Simulation summary

| Formula | Symmetry | System | Method | Remark | Result |
|---|---|---|---|---|---|
| FeCo₄Sc₅ | No. 123 | - | DFT-PBEsol | - | frequency of the lowest Γ-point optical mode (negative values denote imaginary frequencies) 61.63 cm-1 |
| V4ZnGeC2 | P-6m2 | - | DFT-HSE06 | - | theoretical bandgap energy 0.00 eV |
| Cd₃BeS₄ | No. 215 | - | DFT-r2SCAN | - | static ε_r 9.0 |
| Al₂Sr₃As₄ | No. 15 | ε_biax = +1.5% in the (100) plane, all other strains zero | DD-PBE0 | - | theoretical lowest direct band-gap energy E_dir 1.823 eV |
| Heusler AlRu₂Ta | - | - | revTPSS | - | atomic volume 14.4 Å³/atom |
| Al₄MgSr | No. 191 | +2% uniaxial deformation along [112̄0] | vdW-DF-cx | doubtful: the k-mesh, or the interpolation on it, may be too coarse | E_strained − E_unstrained 1.239 meV atom⁻¹; uniaxial stress (+ tensile, − compressive) 1.280 GPa |
| NiMoW₂ | No. 123 | - | DFT-PBEsol | - | Θ_D (elastic) 331.1 K |
| NiPt₂CoFe₂ | No. 99 | - | MS1 | - | net magnetic moment μ 1.57 μ_B/atom |
| Ga₄Pb₃MgO₁₀ | No. 1 | - | SevenNet-0 (machine-learned potential) | - | atomic volume 15.3 Å³/atom |
| ordered In₀.₈Al₀.₂P | No. 119 | - | GFN1-xTB (tight binding) | - | bulk modulus K 69 GPa |
| In₂ScN₃ | No. 44 | - | PET-OMat-S (machine-learned potential) | - | atomic volume 15.6 Å³/atom |
| Zn₄Au₃AgZr₄ | No. 44 | - | DFT-r2SCAN | - | formation energy per atom -0.43 eV atom⁻¹ |